Computed values

r2SCAN+rVV10 predicts that BaSn₂S₃ (P2₁/m) has a largest phonon frequency in the Brillouin zone of 336 cm^-1, a frequency of the uppermost LO branch as q → 0 of 333 cm^-1, an average phonon frequency ⟨ω⟩ of 148 cm^-1, a Debye temperature ΘD based on the mean phonon frequency ⟨ω⟩ of 284 K, a widest phononic band gap of 21 cm^-1 and a vibrational energy at 0 K of 27.6 meV/atom.